compound & symmetry & system & method & remark & result \\
\hline
NiCl₂ (10-14) & - & reaction Ni(TMEDA)* + 2 Cl* → Ni vacancy + NiCl2(TMEDA)(g) (TMEDA = tetramethylethylenediamine) at a top Ni atom (originally bonded to 5 Cl), 1.44 nm² slab cell & rev-vdW-DF2//r²SCAN+rVV10 & not checked against measurements & energy required for desorption of the etch product 2.44 eV \\
zinc-blende GaAs & F-43m & Nb on Ga's site & DD-RSH-CAM & spin-orbit coupling matters here, and is left out; less sure for a partly filled d or f shell & trap level Et − Ev (+/0) 0.27 eV; trap depth Ec − Et (+/0) 1.30 eV \\